Calculated properties

Calculations on SrCuSb (P6_3/mmc, hexagonal) (uniaxially strained by +1% along [0001]) with PBE (remark: doubtful) yield a DOS near EF (about ±0.2 eV) of 0.084 states/eV per atom. Calculations on Pt2RuNiSi4 (Pm, monoclinic) with PBE (remark: doubtful: the cells may be in different spin or electronic states, so their differences needn't come from the stated change) yield a DOS near EF (about ±0.2 eV) of 0.343 states/eV per atom. Calculations on NiAs-type NiBi (P6_3/mmc, hexagonal) (uniaxially strained by +1% along [0001]) with r2SCAN yield a DOS near EF (about ±0.2 eV) of 0.612 states/eV per atom, an average Fermi velocity of 6.476 10⁵ m/s, an energy difference ΔE with respect to the unstrained lattice of 0.444 meV atom⁻¹ and a σ (uniaxial, tension positive) of 0.753 GPa. Calculations on CdFeO2 (P4/mmm, tetragonal) with PBEsol yield a DOS near EF (about ±0.2 eV) of 0.533 states/eV per atom, an average Fermi velocity of 3.517 10⁵ m/s, a spin polarisation of the electronic states near the Fermi level of -63.09 % and a highest spin moment of any atom of 2.819 μB. With PBEsol, we obtain for MgIn2Si2 (P4mm) a DOS near EF (about ±0.2 eV) of 0.336 states/eV per atom. With LDA, we obtain for AuAlO2 (I4mm) (at 8 GPa) a DOS near EF (about ±0.2 eV) of 0.403 states/eV per atom and an average Fermi velocity of 2.952 10⁵ m/s. With rVV10, we obtain for Au (Fm-3m) a DOS near EF (about ±0.2 eV) of 0.298 states/eV per atom, an average Fermi velocity of 13.13 10⁵ m/s, a Voigt–Reuss–Hill shear modulus of 17.92 GPa, a VRH-averaged elastic modulus E of 51.48 GPa, an elastic constant C11 of 148.9 GPa and an elastic constant C12 of 128.8 GPa. In the lab, Au (Fm-3m) shows a shear modulus of 28.5 GPa (fcc), a Young's modulus of 82.7 GPa (fcc), a C11 of 186 GPa (fcc) and a C12 of 162.98 GPa (single crystal, 296.5 K). Calculations on WNi (P4/mmm, tetragonal) (biaxially strained by +0.8% in the (001) plane) with rSCAN yield a DOS near EF (about ±0.2 eV) of 0.826 states/eV per atom, an average Fermi velocity of 4.393 10⁵ m/s, an energy difference ΔE with respect to the unstrained lattice of 1.892 meV atom⁻¹ and an average in-plane normal stress (+ tensile, − compressive) of 3.136 GPa.